* Ca2Au3Sb3O8 in R32: SevenNet-l3i5 (machine-learned potential) average volume per atom 15.2 Å³ per atom
* W2MoCrN4 in P-3m1, +0.75% uniaxial strain along [11-20]: MACE-MPA-0 (machine-learned potential) average volume per atom 9.7 Å³ per atom
* VCrB7C in Pm, +0.75% (001) biaxial strain: AM05 average volume per atom 7.3 Å³ per atom
* Ga5Al3As2Sb6 in Pm, +1.6% uniaxial strain along [010]: PBEsol longest As–X distance (X = first-shell neighbor) 2.551 angstrom, average Poisson strain -0.427 %
* GeBi2Te4, 2D slab, biaxial in-plane strain ε = -1%: r2SCAN (remark: doubtful) IP 5.22 eV
* TiSi2GeO8 in P-1: LDA (remark: doubtful: it includes the strain energy of another functional's geometry) formation energy from the elements -2.84 eV atom⁻¹
* BaSn2PAs in P4mm: PET-MAD-S 1.6 (machine-learned potential) softest optical mode frequency at q = 0 (negative if unstable) 22.74 cm-1
* BaCaHf2O6 in P4/mmm: PBE computed direct gap Eg,dir 3.717 eV